First-principles data

* MnNi6O8 (R-3m, rhombohedral), (0001) biaxial strain, ε = +0.5%: PET-OMat-S (machine-learned potential) strain-induced change in total energy 0.484 meV/atom, mean biaxial stress (tension positive) 1.502 GPa
* KH2PO3Te (Cm, monoclinic), +1.2% axial strain in the [010] direction: SCAN strain-induced change in total energy 0.282 meV/atom, uniaxial stress (+ tensile, − compressive) 0.567 GPa
* ordered Hg0.5Zn0.5Te (R3m, rhombohedral), (0001) biaxial strain, ε = -1.2%: PET-MAD-S 1.6 (machine-learned potential) strain-induced change in total energy 2.375 meV/atom, mean biaxial stress (tension positive) -0.980 GPa
* ScMgS2I (I-4m2, tetragonal), (001) biaxial strain, ε = -1.5%: BLYP strain-induced change in total energy 2.200 meV/atom, mean biaxial stress (tension positive) -0.798 GPa
* Cs2Sn2Cl3Br3 (P4mm), +1.6% biaxial strain in the (110) plane, other dimensions held: PET-OMAD-S+D3(BJ) (machine-learned potential) strain-induced change in total energy 2.957 meV/atom, mean biaxial stress (tension positive) 0.824 GPa
* monoclinic Ga2O3, (001) biaxial strain, ε = +3%: PBEsol strain-induced change in total energy 17.71 meV/atom, mean biaxial stress (tension positive) 9.622 GPa
* ZnCdSeS (Pmm2, orthorhombic), (001) biaxial strain, ε = -2%: MACE-MPA-0 (machine-learned potential) strain-induced change in total energy 3.489 meV/atom, mean biaxial stress (tension positive) -1.161 GPa
* ordered W0.5Mo0.5O3, ultrathin sheet, biaxially strained in plane by +3%: PBE (remark: doubtful) strain-induced change in total energy 26.92 meV/atom
* SnSi2Ge3 (I-4m2), +1% biaxial strain in the (001) plane: LDA strain-induced change in total energy 1.899 meV/atom, mean biaxial stress (tension positive) 1.326 GPa
* LaSnAlTiO6 (F-43m), -2.4% uniaxial strain along [001]: PET-OMAD-S (machine-learned potential) strain-induced change in total energy 5.467 meV/atom, uniaxial stress (+ tensile, − compressive) -6.364 GPa
* Bi2O2Se (I4/mmm, tetragonal), +3% axial strain in the [001] direction: PBEsol strain-induced change in total energy 5.001 meV/atom, uniaxial stress (+ tensile, − compressive) 3.080 GPa
* ordered Ge0.5Si2.5N4 (I-4, tetragonal), +0.75% axial strain in the [110] direction: GFN1-xTB (tight binding) strain-induced change in total energy 0.505 meV/atom, uniaxial stress (+ tensile, − compressive) 2.030 GPa
* rhombohedral MoS2, (0001) in-plane biaxial strain of +2.25%, no out-of-plane cell relaxation: LDA strain-induced change in total energy 14.80 meV/atom, mean biaxial stress (tension positive) 6.347 GPa
* ordered Ge0.5Si0.5O2 (Cmmm, orthorhombic), +2% axial strain in the [010] direction: optB88-vdW strain-induced change in total energy 4.653 meV/atom, uniaxial stress (+ tensile, − compressive) 8.133 GPa
* MoZrN2 (P-6m2, hexagonal), (0001) biaxial strain, ε = +3%: SevenNet-l3i5 (machine-learned potential) strain-induced change in total energy 26.60 meV/atom, mean biaxial stress (tension positive) 11.38 GPa
* ordered In0.2Ga0.8As (Imm2, orthorhombic), (001) biaxial strain, ε = +2%: PET-OMat-S+D3(BJ) (machine-learned potential) strain-induced change in total energy 5.246 meV/atom, mean biaxial stress (tension positive) 1.740 GPa
* Cd3ZnS2Se2 (R3m), -3% biaxial strain in the (11-20) plane: Stillinger-Weber (force field) strain-induced change in total energy 19.05 meV/atom, mean biaxial stress (tension positive) -4.232 GPa
* PHF2 (P2_12_12_1, orthorhombic), (001) biaxial strain, ε = +2%: PET-MAD-S 1.6+D3(BJ) (machine-learned potential) strain-induced change in total energy 0.737 meV/atom, mean biaxial stress (tension positive) 0.407 GPa
* PtCoTi2Zr2 (C2/m, monoclinic), (100) in-plane biaxial strain of +2%, no out-of-plane cell relaxation: PET-OMat-S (machine-learned potential) strain-induced change in total energy 12.82 meV/atom, mean biaxial stress (tension positive) 5.716 GPa
* PtTi4Si3 (Pm, monoclinic), +1.5% axial strain in the [001] direction: SevenNet-l3i5 (machine-learned potential) strain-induced change in total energy 0.857 meV/atom, uniaxial stress (+ tensile, − compressive) 1.170 GPa
* L11 PtCo, -4.5% [0001] uniaxial strain, lateral dimensions fixed: SevenNet-0 (machine-learned potential) strain-induced change in total energy 28.31 meV/atom, uniaxial stress (+ tensile, − compressive) -15.03 GPa
* BO2N, ultrathin sheet, uniaxial strain of +0.5% in the sheet plane, transverse to the shortest primitive vector: LDA strain-induced change in total energy 0.126 meV/atom, uniaxial stress (tension positive) 0.729 N/m
* SnWO4 (P4/mmm, tetragonal), (110) biaxial strain, ε = +2.4%: PET-OMAD-S (machine-learned potential) strain-induced change in total energy 18.13 meV/atom, mean biaxial stress (tension positive) 10.86 GPa
* Al2TaNbO8 (Cm), -4.5% uniaxial strain along [010], other dimensions held: SevenNet-l3i5 (machine-learned potential) strain-induced change in total energy 25.88 meV/atom, uniaxial stress (+ tensile, − compressive) -15.72 GPa
* Ga3AlO6 (R3), +2% biaxial strain in the (0001) plane, other dimensions held: GFN1-xTB (tight binding) strain-induced change in total energy 8.771 meV/atom, mean biaxial stress (tension positive) 6.523 GPa
* ordered W0.75Mo0.25O3 (I4mm, tetragonal), -0.8% axial strain in the [001] direction: PET-OMat-S (machine-learned potential) strain-induced change in total energy 0.635 meV/atom, uniaxial stress (+ tensile, − compressive) -1.800 GPa
* In2GaAs3 (I-4m2), +1.5% biaxial strain in the (001) plane: PBE+D3 strain-induced change in total energy 2.903 meV/atom, mean biaxial stress (tension positive) 1.103 GPa
* AlScLa2O6 (R-3, rhombohedral), +1% axial strain in the [1-100] direction: PBE strain-induced change in total energy 0.177 meV/atom, uniaxial stress (+ tensile, − compressive) 2.194 GPa
* Hg2Zn5S6Te (R3m), +2% biaxial strain in the (0001) plane: r2SCAN+D3(BJ) strain-induced change in total energy 6.034 meV/atom, mean biaxial stress (tension positive) 2.234 GPa
* ordered Si0.5Ge0.25Sn0.25 (Cm, monoclinic), (001) in-plane biaxial strain of +1%, no out-of-plane cell relaxation: SevenNet-0 (machine-learned potential) strain-induced change in total energy 1.855 meV/atom, mean biaxial stress (tension positive) 1.176 GPa
* Mo2SSe2Te (P3m1, trigonal), (0001) biaxial strain, ε = -1.6%: MACE-MPA-0+D3(BJ) (machine-learned potential) strain-induced change in total energy 6.581 meV/atom, mean biaxial stress (tension positive) -3.353 GPa
* AuBr, sheet, -1% biaxial strain in its plane: PBE strain-induced change in total energy 0.510 meV/atom, mean in-plane 2D stress (positive = tensile) -0.152 N/m